Computed values

the elementary step RuH(PF3)2* + * → RuH(PF3)* + PF3* on Ru(0001) was studied in harmonic transition-state theory on optB88-vdW//rev-vdW-DF2 (remark: the same calculation in rev-vdW-DF2 missed its lab check on barriers; a bond is so stretched that an adsorbate may be little more than its pieces; a ligand is bound by another atom than usual), where its 200 °C forward rate constant, log10(k/s⁻¹) equals 12.9, its 300 °C forward rate constant, log10(k/s⁻¹) equals 12.9, its 400 °C forward rate constant, log10(k/s⁻¹) equals 12.9 and its common logarithm of the rate constant of the back reaction in s⁻¹ per site, at 300 °C and unit coverages equals 9.4.

Within harmonic transition-state theory on RPBE//rev-vdW-DF2, MoOI3* → MoOI2* + I* on the Si-terminated tetragonal MoSi2(112) surface (remark: the saddle has no imaginary mode on a rigid slab; the barrier may be too low, as DFT didn't follow the whole path) is found to have a 200 °C forward rate constant, log10(k/s⁻¹) of 9.6, a 300 °C forward rate constant, log10(k/s⁻¹) of 10.1, a 400 °C forward rate constant, log10(k/s⁻¹) of 10.4 and a common logarithm of the rate constant of the back reaction in s⁻¹ per site, at 300 °C and unit coverages of 4.2.

the reaction Mo(CH2CHCH2)Cp(CO)2* + O* → Mo(CH2CCH2)Cp(CO)2* + OH* on Mo(321) was studied in harmonic transition-state theory on rev-vdW-DF2 (remark: this method missed its lab check on barriers; the barrier may be far too high, as the path may not begin at the reactant's lowest pose; only an estimate, as no saddle converged), where its log10 of the forward rate coefficient in s⁻¹ per surface site at 200 °C, for unit coverages of the reactants equals -4.6, its log10 of the forward rate coefficient in s⁻¹ per surface site at 300 °C, for unit coverages of the reactants equals -1.3, its log10 of the forward rate coefficient in s⁻¹ per surface site at 400 °C, for unit coverages of the reactants equals 1.0 and its common logarithm of the rate constant of the back reaction in s⁻¹ per site, at 300 °C and unit coverages equals 1.4.

Within harmonic transition-state theory on r2SCAN+rVV10//rev-vdW-DF2, dissociation of adsorbed Ir(CH3C(O)CC(CH3)O) into Ir* and CH3C(O)CC(CH3)O* on Ir(111) (remark: the same calculation in rev-vdW-DF2 missed its lab check on barriers) is found to have a 200 °C forward rate constant, log10(k/s⁻¹) of 3.3, a 300 °C forward rate constant, log10(k/s⁻¹) of 5.1, a 400 °C forward rate constant, log10(k/s⁻¹) of 6.4 and a common logarithm of the rate constant of the back reaction in s⁻¹ per site, at 300 °C and unit coverages of 7.5.

CH2CHCH* dissociation to CHCHCH* + H* on Si-terminated PtSi(011) (cell axes ordered b < a < c) was studied in harmonic transition-state theory on r2SCAN+rVV10//rev-vdW-DF2 (remark: the same calculation in rev-vdW-DF2 missed its lab check on barriers; the barrier may be too low, as DFT didn't follow the whole path), where its 200 °C forward rate constant, log10(k/s⁻¹) equals -3.4, its 300 °C forward rate constant, log10(k/s⁻¹) equals -0.5, its 400 °C forward rate constant, log10(k/s⁻¹) equals 1.5 and its common logarithm of the rate constant of the back reaction in s⁻¹ per site, at 300 °C and unit coverages equals 0.9.

the cleavage of adsorbed TaNBr into adsorbed TaBr and one N adatom on the N-terminated (10-11) face of epsilon-TaN was studied in harmonic transition-state theory on rev-vdW-DF2 (remark: this method missed its lab check on barriers; the saddle has no imaginary mode on a rigid slab), where its 200 °C forward rate constant, log10(k/s⁻¹) equals -1.7, its 300 °C forward rate constant, log10(k/s⁻¹) equals 0.9, its 400 °C forward rate constant, log10(k/s⁻¹) equals 2.7 and its common logarithm of the rate constant of the back reaction in s⁻¹ per site, at 300 °C and unit coverages equals 8.8.

Within harmonic transition-state theory on optB88-vdW//rev-vdW-DF2, the reaction Rh(acac)(cod)* → Rh(cyclo[CCH2CH2CHCHCH2CH2CH])(acac)* + H* on Rh(211) (acac: acetylacetonate, cod: 1,5-cyclooctadiene) (remark: the same calculation in rev-vdW-DF2 missed its lab check on barriers) is found to have a 200 °C forward rate constant, log10(k/s⁻¹) of 11.7, a 300 °C forward rate constant, log10(k/s⁻¹) of 12.0, a 400 °C forward rate constant, log10(k/s⁻¹) of 12.2, a common logarithm of the rate constant of the back reaction in s⁻¹ per site, at 300 °C and unit coverages of 2.7 and a log10 of the fraction of gas-phase collisions with the surface that lead to reaction at 300 °C of 0.0.

the surface reaction SiCl3CH3(ads) → SiCl2CH3(ads) + Cl(ads) on C49-TiSi2(021) with Si termination (lattice parameters a < c < b) was studied in harmonic transition-state theory on RPBE//rev-vdW-DF2 (remark: the reactant is unbound in this method, so this means little), where its 200 °C forward rate constant, log10(k/s⁻¹) equals -1.7, its 300 °C forward rate constant, log10(k/s⁻¹) equals 0.7 and its 400 °C forward rate constant, log10(k/s⁻¹) equals 2.4.